monoclinic Ge3SnTe4 (Cm) ((001) biaxial strain, ε = +1.2%) was studied in SCAN, where its V/N equals 28.4 Å3/atom.
rhombohedral Fe3O6Se (R3) (keeping the Fe3SO6 lattice) was studied in DFT (PBEsol), where its net magnetization equals 0.40 Bohr magnetons per atom.
Within MACE-MPA-0 (machine-learned potential), CuAu-ordered AlGaN2 is found to have an E − E(Cm) of 8.72 meV per atom.
Within DFT (PBE), monoclinic Tl2ZnTiS4 (thallium zinc titanium sulfide) (C2/m) is found to have a harmonic average of the effective mass of holes over crystal directions of 0.570 m_0.
Within DFT (PBE), Na2ZnPbO4 (C2221) is found to have a computed minimum direct energy gap of 0.909 eV.
Within DFT (PBEsol), cubic BaCu3Ru4O12 (barium copper ruthenium oxide) (Im-3) is found to have a density of states within about 0.4 eV of the Fermi energy of 0.820 states/eV per atom and a maximum atom-resolved spin moment of 0.000 μ_B.
monoclinic MgCd2Zn2O5 (magnesium cadmium zinc oxide) (C2/m) was studied in DFT (PBE), where its formation enthalpy equals -1.41 eV/atom.
MgCu5O6 (Cm) was studied in DFT (PBE), where its formation enthalpy equals -0.78 eV/atom.
Within PET-OMAD-S (machine-learned potential), orthorhombic PbSSeZn (Pmm2) (remark: without LO-TO splitting) is found to have a maximum zone-center phonon frequency (no LO-TO splitting) of 320 1/cm.
Within SevenNet-l3i5 (machine-learned potential), tetragonal Ba2TiSnO6 (barium titanium tin oxide) (P4/mmm) is found to have a V/N of 13.9 Å3/atom.
Within rev-vdW-DF2, In2GaAl3P2N4 (P1) (+3.6% biaxial strain in the (001) plane, other dimensions held) is found to have a computed E_g of 0.90 eV.
Within DFT (PBEsol), a sheet of aluminum chloride (AlCl3) (strained -1% along both in-plane axes) (remark: doubtful) is found to have a harmonic average of the effective mass of holes over crystal directions of 1.524 m_0.
Within DFT (PBEsol), monoclinic NiAlF5 (nickel aluminum fluoride) (C2/m) ((001) biaxial strain, ε = -1.6%) is found to have a maximum first-shell bond length around aluminum of 1.825 Å and a strain perpendicular to the (001) plane of 0.340 %.
monoclinic Tl-Ga compound Tl5Ga3 (C2/m) was studied in DFT (PBE) (remark: doubtful: it includes the strain energy of another functional's geometry), where its formation enthalpy equals 0.15 eV/atom.
Within PET-OMAD-S+D3(BJ) (machine-learned potential), trigonal Al3AsP2 (P3m1) (uniaxial strain ∥ [0001]: +0.5%) is found to have a V/N of 20.8 Å3/atom.
Within WC, TaZn3 (Pm-3m) is found to have a density of states within about 0.2 eV of the Fermi energy of 0.311 states/eV per atom and an average electron speed at the Fermi level of 5.994 10⁵ m/s.
monoclinic GeHfN8Si2Sn2 (Pm) was studied in HSE06@PBE, where its computed minimum direct energy gap equals 2.935 eV.
Within DFT-LDA, orthorhombic Ge2NiSi2Zr (F222) is found to have a density of states within about 0.2 eV of the Fermi energy of 0.592 states/eV per atom.
Co3Cu4Pt (P3m1) was studied in WC, where its density of states within about 0.2 eV of the Fermi energy equals 0.627 states/eV per atom, its spin polarization ratio near the Fermi energy equals -48.08 % and its maximum atom-resolved spin moment equals 1.642 μ_B.
Within DFT (PBE), Fe3PtPd4Ni4 (Pmm2) is found to have a maximum first-shell bond length around palladium of 2.786 Å.
ferroselite (iron diselenide) ((010) biaxial strain, ε = +2%) was studied in r2SCAN meta-GGA, where its minimum optical phonon frequency ω_min at the Γ point (imaginary modes negative) equals 149.4 1/cm.
cubic Pb2TiBiO6 (lead titanium bismuth oxide) (Fm-3m) (4 GPa) was studied in MACE-MPA-0 (machine-learned potential), where its V/N equals 14.0 Å3/atom.
Within MACE-MPA-0 (machine-learned potential), In3GaP4 (P-43m) is found to have an energy difference ΔE with respect to the Amm2 ordered configuration of -7.420 meV per atom.
trigonal CsKHfF6 (cesium potassium hafnium fluoride) (P3m1) was studied in HSE06@PBE, where its computed E_g equals 9.55 eV.